Simulation summary

At the DFT-HSE06 level, terbium-doped tetragonal HfO2 (space group P42/nmc) with Tb on 6.25% of its cation sites and compensating vacancies on 1.56% of its O sites (fully relaxed, single Hf30Tb2O63 SQS) (remark: not checked against measurements; the tetragonal cell is distorted, and is tetragonal only on average) shows a mean optical permittivity of 4.39.
According to HSE06 ΔSCF on r2SCAN+rVV10 geometries, a surface O atom (bonded to 2 Hf, and to Mg of the adsorbate; 0.7 Å below the adsorbate-free surface's top heavy atom; one of 2 alike) beside the adsorbed product of the step O-H* + MgCp2 → O-Mg(C5H5)* + CpH on (001)-oriented monoclinic HfO2 after surface hydroxylation (7.6 × 10¹⁴ OH/cm² in bridging sites) (adsorbed at a surface density of 0.95 × 10¹⁴ per cm²) (remark: its lab check passed, but had no case like this; the product may have lower forms) has a core-level O 1s binding energy (from the vacuum level of the adsorbate-free surface, calibrated to one measured line) of 534.77 eV and a core-level O 1s binding-energy shift (relative to the substrate's own line) of -0.54 eV.
According to rev-vdW-DF2, Mo(NH3)P* → Mo(NH3)* + P* on the Mo/N-terminated β-Mo2N(001) surface (remark: this method missed its lab check; an earlier saddle may be higher; no saddle was found on the path) has an energy of the proposed path's top above the adsorbed reactant of 0.50 eV.
According to DFT-PBEsol, S segregated to the coincidence interface between W(001) and TiN(001) (interfacial solute density of one atom per 0.80 nm², 8:9 surface cells in coincidence at 45°, TiN side strained by -0.2% and -0.2%) (remark: not checked against measurements; an idealized interface, with no sites tried inside the TiN) has a segregation energy from a substitutional site in bulk W (negative if bound) (most stable site) of -3.36 eV.
At the LC-ωPBE-D3(BJ)/SMD//B3LYP-D4 level, aqueous H3PO4 scission of the Si-O bond of SiF2-O within the cyclic cluster SiF2O(SiH2O)3, a SiO2 model (associative attack at 1 molar etchant, with 3 more water molecules included explicitly) (remark: this method missed its lab check) shows a Gibbs energy barrier at 25 °C (largest rise from the reactants or any minimum reached first) of 58.3 kJ/mol and a log10 of the Eyring rate per bond in s⁻¹ (25 °C, 1 mol/L of etchant) of 2.6.
According to r2SCAN+rVV10, the reaction SiH2(g) → SiH2* (addition to dangling bonds; the Si atom bridges the two sites) at two neighbouring top atoms (bare C and bare C) on otherwise H-covered diamond(111) (0.88 nm² cell) (remark: a structure isn't fully relaxed; its electronic state is in doubt) has a zero-point correction to the transition-state energy (relative to the separated reactants) of 0.13 eV and a zero-point correction to the reaction energy (from the separated reactants to the product) of 0.20 eV.
According to DFT-r2SCAN, an In atom (bonded to 6 O; to 5 O without the defect; 3.45 Å from the defect) at an O vacancy with one H 2.8 Å away (charge -1; as H on metal; the missing O was bonded to 2 In and 2 Ga; the metals nearest to the vacant site are In at 1.8 Å, Ga at 1.9 Å, In at 2.2 Å, Ga at 2.5 Å and Ga at 3.6 Å) in a-In-Ga-O (cation ratio In:Ga = 2:1) (remark: not checked against measurements; a learned potential made the glass; metals trap two of the electrons, and in HSE06 such forms are almost never as stable as charge +1; includes a lasting rearrangement of the glass; without the cell's charged background, about 0.2 eV higher per unit of positive charge; with the core hole its sign may differ) has an initial-state In 1s binding-energy shift (relative to its element's mean in the defect-free film) of 0.43 eV and an initial-state In 1s binding-energy shift (relative to the same atom without the defect) of 0.38 eV.
At the transition-state theory on HSE06-D3(BJ)//r2SCAN+rVV10 with a CCSD(T) cluster correction level, the reaction O-H* + O-SiHMe(OEt)* → (O)2SiHMe* + EtOH (later ligand exchange; following O-H* + SiHMe(OEt)2 → O-SiHMe(OEt)* + EtOH; the grafted Si is bonded to one O of the surface) on amorphous SiO2 with 4.1 OH per nm² (1.45 nm² cell) (remark: r2SCAN+rVV10 missed its lab check on barriers; one patch of a glass that a learned potential made; the reference surface relaxed to a lower form) shows a log10 of the rate constant of crossing the barrier in s⁻¹ (100 °C) of -8.1, a log10 of the rate constant of crossing the barrier in s⁻¹ (200 °C) of -3.9, a log10 of the rate constant of crossing the barrier in s⁻¹ (300 °C) of -1.2 and a log10 of the rate constant of crossing the barrier in s⁻¹ (400 °C) of 0.7.
At the DFT-r2SCAN level, a C_N center in h-BN (space group P63/mmc, No. 194) (at the measured lattice, charge +1, atom: N with 3 B at 1.43 to 1.46 Å, 2.5 Å from the defect) shows a Bader charge of N (ground state) of -2.18 e and a change in the Bader charge of N (from the perfect crystal) of 0.04 e.
According to LAK ΔSCF on r2SCAN geometries, the nearest metal to an H on metal at interstitial H (charge -1) in amorphous In-Ga-Zn oxide (In:Ga:Zn = 1:3:6) (remark: not checked against measurements; a learned potential made the glass; some sites include a lasting rearrangement of the glass; most sites probably have a lower form) has a scatter (1σ) of the core-level Ga 2p binding-energy shift (over 8 sites where that is Ga) of 0.24 eV and a scatter (1σ) of the core-level Zn 2p binding-energy shift (over 23 sites where that is Zn) of 0.30 eV.
According to r2SCAN on HSE06 geometries, a Ta_Si center in 4H-SiC (4H polytype, charge 0, spin 1/2, on the quasi-cubic site of Si, about C1 symmetry, nucleus: C with 3 Si at 1.87 to 1.88 Å and 1 Ta at 2.12 Å, 2.12 Å from the atom with the most spin) (remark: not fully relaxed; in a test radical the isotropic part was over 25% off the all-electron value) has an isotropic ¹³C hyperfine coupling a of -11.9 MHz and an axial ¹³C hyperfine coupling b (A∥ = a + 2b) of 1.17 MHz.
At the DD-RSH-CAM level, Ge on Al's site in InAlP2 (space group P-4m2) (remark: a charge may not be stable; this method missed its lab check on levels) shows an emission width at 300 K (hole capture at charge 0) of 0.31 eV.
According to PBE0-D3(BJ)/SMD//B3LYP-D4 with no outer waters, the addition of C9H7NO to [SiO(OH)3]⁻ in water to give [Si(C9H6NO)(OH)4]⁻ (ligand, in any protonation state: 8-hydroxyquinolinate) (remark: not checked against measurements, and ωB97M-V/SMD's mean absolute error on binding constants is 9.3 log units) has a log10 of the equilibrium constant at 25 °C of -4.5.
According to harmonic transition-state theory on RPBE//rev-vdW-DF2, the reaction SiF2(CH3)2* → SiF2CH3* + CH3* on Pt(111) has a log10 of the backward rate constant in s⁻¹ (300 °C, per site at unit coverages) of -7.4 and a log10 of the reaction probability per collision from the gas (300 °C) of -21.2.
According to DFT-r2SCAN, PtAl2 (space group Fm-3m, No. 225) (CaF2 prototype, tensile axis ∥ [210], all other σij = 0) (remark: past the first instability in r2SCAN) has a stiffness of the softest long-wavelength acoustic wave (at 10% tensile strain) of -11.3 GPa, a stiffness of the softest long-wavelength acoustic wave (at 12.5% tensile strain) of -17.6 GPa, a stiffness of the softest long-wavelength acoustic wave (at 20% tensile strain) of -22.3 GPa and a stiffness of the softest long-wavelength acoustic wave (at 30% tensile strain) of -51.4 GPa.
According to PBEsol ΔSCF on r2SCAN+rVV10 geometries, an N atom (in C4H12N2Ti; bonded to 2 C and Ti; accepting an H bond from O; one of 2 alike) of the adsorbed product of the step O-H* + O-Ti(NMe2)3* → (O)2Ti(NMe2)2* + HNMe2 (earlier: Ti(NMe2)4 binds at O-H and loses NMe2 as HNMe2) on (0001)-oriented hexagonal La2O3 with a hydroxylated surface carrying 10.0 OH sites per nm² (adsorbed at a surface density of 0.83 × 10¹⁴ per cm²) (remark: its lab check passed, but had no case like this; one of several forms of this termination; the surface is metastable, as it has a lower form; the product may have lower forms; a little less sure, as it converged slowly) has a core-level N 1s binding energy (from the vacuum level of the adsorbate-free surface, calibrated to one measured line) of 401.68 eV.
According to DFT-HSE06, Cd migration by the vacancy mechanism in wurtzite ZnO (space group P63mc) (path: the lowest for long-range travel, on Zn's site, paired with a vacancy of Zn, charge -2) (remark: not checked against measurements) has a migration barrier of 1.15 eV.
At the DFT-HSE06 level, a Ce_Zr center in ordered Hf0.5Zr0.5O2 (space group P-1, No. 2) (ordered alloy) (remark: this charge state isn't settled) shows a distance from the Ce atom to its nearest neighbour, O (charge +2) of 2.11 Å and a displacement of the Ce atom from the lattice site (charge +2) of 0.21 Å.
At the RPBE on rescaled rev-vdW-DF2 geometries level, the Pd_Ti point defect 1.3 Å beneath the Al-terminated (110) surface of γ-TiAl (Miller indices in the 4-atom cell setting) (remark: the same calculation in rev-vdW-DF2 missed its lab check on pure metals) shows a substitution energy (Pd taken from solid Pd, Ti returned to solid Ti) of -0.62 eV and a segregation energy (from the like site 4.2 Å deep, negative if this site is favored) of -0.20 eV.
According to harmonic transition-state theory on r2SCAN+rVV10//rev-vdW-DF2, the reaction CH2OH* → CH2* + OH* on Si-terminated HfSi(210) (axes b < c < a) (remark: the same calculation in rev-vdW-DF2 missed its lab check on barriers) has a log10 of the forward rate constant in s⁻¹ (200 °C) of 9.3, a log10 of the forward rate constant in s⁻¹ (300 °C) of 10.0, a log10 of the forward rate constant in s⁻¹ (400 °C) of 10.5 and a log10 of the backward rate constant in s⁻¹ (300 °C, per site at unit coverages) of -7.4.
According to G0W0@ωB97X-D3(BJ)//ωB97X-D3(BJ), gaseous ZnMe2(PMe3) (name: dimethyl(trimethylphosphine)zinc) (remark: not checked against measurements) has a binding energy of occupied level 14 (counted from the highest, with levels of like energy grouped) of 18.2 eV, a binding energy of occupied level 15 (counted from the highest, with levels of like energy grouped) of 20.8 eV, a binding energy of occupied level 16 (counted from the highest, with levels of like energy grouped) of 23.0 eV and a binding energy of occupied level 17 (counted from the highest, with levels of like energy grouped) of 24.7 eV.
According to PBEsol on r2SCAN geometries, interstitially incorporated Sb in amorphous La2O3 (averaged over the lowest-energy site in each cell) (remark: not checked against measurements; a learned potential made the glass; this method may prefer other sites; charge or spin leaves the guest in some cells; an electronic state is unsure; a charge between them is left out, as it didn't stay on the guest) has a transition level above valence band (+5/+3) of 0.50 eV.
At the RPBE//r2SCAN+rVV10 level, the etch step NF3(g) → F (on 1 Ti) + F (on 2 Ti) + NF (on 1 O), which frees NOF, with the surface's Ti-O and Ti-O parted (NF3 breaking its N-F bond) on clean anatase TiO2(101) (1.16 nm² surface cell) (remark: not checked against measurements) shows an activation barrier (from the adsorbed state) of 0.74 eV, a transition-state energy (relative to the separated reactants) of 0.94 eV, a reverse barrier of 4.24 eV and an overall barrier (largest rise from any state to a later one) of 0.94 eV.
At the RPBE ΔSCF on r2SCAN+rVV10 geometries level, a Cl atom (bonded to Si, and to Ir of the surface) of intact adsorbed SiCl2 on adsorbate-free Ir(111) (adsorbed at a surface density of 0.98 × 10¹⁴ per cm²) (remark: its lab check passed, but had no case like this; at best metastable, as a reacted form is lower) shows a core-level Cl 2p3/2 binding energy (from the Fermi level, calibrated to one measured line) of 198.79 eV.
At the PBEsol ΔSCF on r2SCAN+rVV10 geometries level, a surface O atom (bonded to Al, and to Si of the adsorbate; level with the adsorbate-free surface's top heavy atom) beside the adsorbed product of the step O-H* + SiH3(NiPr2) → O-SiH3* + HNiPr2 on hydroxylated α-Al2O3(0001) substrate with 5.1 × 10¹⁴ terminal and 5.1 × 10¹⁴ bridging OH groups per cm² (adsorbed at a surface density of 0.73 × 10¹⁴ per cm²) (remark: its lab check passed, but had no case like this; the product may have lower forms) shows a core-level O 1s binding energy (from the vacuum level of the adsorbate-free surface, calibrated to one measured line) of 536.59 eV and a core-level O 1s binding-energy shift (relative to the substrate's own line) of 0.08 eV.
At the ωB97M(2) with measured sublimation enthalpies level, the reaction MoO2(acac)2(g) + 7 CH3OH(g) → Mo(s) + 13/2 CO2(g) + 21/2 CH4(g) (acac: acetylacetonate) (remark: the same calculation in ωB97M-V missed its lab check) shows a reaction enthalpy at 298 K of -7.21 eV.
At the r2SCAN molecular dynamics level, the recoil ejection of GeF from the surface of surface obtained by adding 3.1 HF units per nm² to clean Ge(100) with p(2×2) dimer buckling (one run with GeF recoiling as a unit at an initial 6.811 eV along the outward normal, bound to the surface by 3 Ge–Ge bonds, its Ge starting 1.66 Å below the uppermost atom, 1.28 nm² supercell at 0 K) shows a greatest force pulling the GeF back of 3.45 eV/Å, a rise of the GeF at the greatest force of 0.99 Å, an angle of its flight from the normal (as the GeF comes clear) of 34 degrees, a kinetic energy of its lateral motion (as the GeF comes clear) of 0.35 eV, a kinetic energy of its rotation and vibration (as the GeF comes clear) of 0.06 eV and a kinetic energy of the slab (as the GeF comes clear) of 0.39 eV.
At the TASK level, near-interface oxygen vacancy in a-HfO2/a-Al2O3 (4.1 Å deep in the a-Al2O3 layer measured from interface 1, bonded to 3 Al) (remark: one site in one model; a nearby site is lower; a lower state of another sort isn't counted; not converged with the cell's size; a lower structure may be missing; the same calculation in HSE06 missed its lab check) shows an effective correlation energy U (charge +1) of -0.07 eV.
According to r2SCAN+rVV10//rev-vdW-DF2, the reaction Ru(cymene)(chd)* → Ru(chd)* + cymene* on Ru(0001) precovered with 5.0 H per nm² (1.59 nm² cell, chd: 1,3-cyclohexadiene, cymene: p-cymene) (remark: the same calculation in rev-vdW-DF2 missed its lab check on clean surfaces' barriers; the search may have missed a lower arrangement of the layer; any barrier to entering the layer is left out; DFT didn't follow the whole path) has an energy of the transition state relative to the gas-phase reactant of -1.13 eV.
At the r2SCAN on r2SCAN+rVV10 geometries level, a surface W atom (bonded to 10 W, and to 2 C of the adsorbate; 0.1 Å above the adsorbate-free surface's top heavy atom; one of 2 alike) beside intact adsorbed benzaldehyde on adsorbate-free W(110) (adsorbed at a surface density of 0.88 × 10¹⁴ per cm²) shows a Bader charge of W (ground state) of 0.34 e and a Bader charge of W (with the core hole, counting its charge) of -0.26 e.
At the DFT-r2SCAN level, an O atom (bonded to 3 Ga at 1.83 to 2.01 Å) in amorphous Ga2O3 (defect-free, quenched sample 5) (remark: such values missed their lab check; a learned potential made the glass) shows a quadrupole coupling C_Q of ¹⁷O of 5.87 MHz and a field-gradient asymmetry η of 0.35.
According to r2SCAN on r2SCAN+rVV10 geometries, a freestanding (001)-oriented antipolar Pbca ZrO2 thin film with a thickness of 6 cation layers (indexed on a 10.1 × 5.3 × 5.1 Å cell, clean surfaces, 1 Ge substituting for Zr per 53 Å² cell, dopants in the central layers) (remark: not checked against measurements) has a solution energy (taking up rutile GeO2 and giving off monoclinic ZrO2) of 1.066 eV per Ge and a magnitude of the change on doping in the vacuum-level step of 0.14 eV.